Calculated properties

Formula  Case  Theory  Remark  Result
an SnS-type monolayer of Sn2STe (Sn and S above, Sn and Te below)  relaxed from a polar start  DFT-PBEsol  not checked against measurements  Ev vs. top-surface vacuum level -4.099 eV; conduction band minimum relative to the top vacuum level -3.418 eV
6-layer WS₂ in AbA BcB AbA CaC AbA BcB stacking  site letters run upward through the stack, cations lowercase and anions uppercase  DFT (LDA)  not checked against measurements  Ev vs. top-surface vacuum level -5.332 eV; conduction band minimum relative to the top vacuum level -4.418 eV
antiparallel AbC BaaB stacking of a GaSe-prototype InS layer on a ZrSe₂ layer  stacking order: bottom → top, anions: uppercase, in-plane lattices: strained to match  optB86b-vdW  not checked against measurements  Ev vs. top-surface vacuum level -5.906 eV; conduction band minimum relative to the top vacuum level -5.354 eV
AP-stacked CdI₂-type ZnBr₂-on-ZrS₂ bilayer in the AbC AcB registry  stacking order: bottom → top, anions: uppercase, in-plane lattices: strained to match  optB86b-vdW  not checked against measurements  Ev vs. top-surface vacuum level -6.505 eV; conduction band minimum relative to the top vacuum level -5.299 eV
a bilayer of MoSSe (S-Mo-Se from the bottom) on MoSSe (Se-Mo-S from the bottom) in AbA BcB stacking  under a vertical pressure of 2 GPa, sites lettered from the bottom, anions in capitals  HSE06 on r²SCAN+rVV10 geometries  not checked against measurements  valence-band maximum (VBM) at Γ vs. vacuum above the slab -4.944 eV; layer 1 character of the valence-band maximum (bottom layer = 1) 47 %; layer 2 character of the valence-band maximum (bottom layer = 1) 53 %; K-valley conduction band edge Ec relative to the vacuum level on the upper side -3.749 eV; wavefunction weight on layer 1 from the bottom at the conduction band edge Ec 100 %; wavefunction weight on layer 2 from the bottom at the conduction band edge Ec 0.00 %
bilayer of HfSSe (S-Hf-Se from the bottom) in AbC BcA stacking  site letters run upward through the stack, cations lowercase and anions uppercase  rev-vdW-DF2  not checked against measurements  Ev vs. top-surface vacuum level -5.903 eV; conduction band minimum relative to the top vacuum level -5.337 eV
antiparallel bilayer of WGe2N4 in AbBcBbA CbBaBbC stacking  site letters run upward through the stack, cations lowercase and anions uppercase  DFT (LDA)  not checked against measurements  Ev vs. top-surface vacuum level -5.424 eV; conduction band minimum relative to the top vacuum level -4.214 eV
one-layer GaInS₂Se sheet isostructural with α-In₂Se₃, atomic layers S-Ga-Se-In-S counted from the bottom  relaxed from a polar start, tetrahedral metal below and octahedral metal above  DFT-PBEsol  not checked against measurements  Ev vs. top-surface vacuum level -6.411 eV; conduction band minimum relative to the top vacuum level -5.989 eV
5L MoSe₂ with layer sequence AbA–BcB–CaC–BcB–CaC (bottom to top)  site letters run upward through the stack, cations lowercase and anions uppercase  rev-vdW-DF2 with spin-orbit coupling  not checked against measurements  valence-band maximum (VBM) at Γ vs. vacuum above the slab -5.236 eV; layer 1 character of the valence-band maximum (bottom layer = 1) 3 %; layer 2 character of the valence-band maximum (bottom layer = 1) 21 %; layer 3 character of the valence-band maximum (bottom layer = 1) 43 %; layer 4 character of the valence-band maximum (bottom layer = 1) 28 %; layer 5 character of the valence-band maximum (bottom layer = 1) 6 %
AbC AcB-stacked ZrSSe on ZrSe₂, with ZrSSe ordered S-Zr-Se from the bottom  stacking order: bottom → top, anions: uppercase, in-plane lattices: strained to match  optB86b-vdW  not checked against measurements  Ev vs. top-surface vacuum level -5.631 eV; conduction band minimum relative to the top vacuum level -5.336 eV
antiparallel bilayer of GaSe-type AlS on PtS₂ in AbC AccA stacking  stacking order: bottom → top, anions: uppercase, in-plane lattices: strained to match  rev-vdW-DF2 with spin-orbit coupling  not checked against measurements  highest valence-band energy minus the top-side vacuum energy, at 0.30 of the way from the Γ point to the K point -5.969 eV; layer 1 character of the valence-band maximum (bottom layer = 1) 71 %; layer 2 character of the valence-band maximum (bottom layer = 1) 29 %; conduction-band minimum E_CBM at fractional position 0.46 along Γ→M, with the vacuum level above set to zero -4.531 eV; wavefunction weight on layer 1 from the bottom at the conduction band edge Ec 97 %; wavefunction weight on layer 2 from the bottom at the conduction band edge Ec 3 %
AbbA CaB-stacked parallel MgBr₂-on-GaSe heterobilayer  stacking order: bottom → top, anions: uppercase, in-plane lattices: strained to match  rev-vdW-DF2  not checked against measurements  Ev vs. top-surface vacuum level -5.824 eV; conduction band minimum relative to the top vacuum level -4.069 eV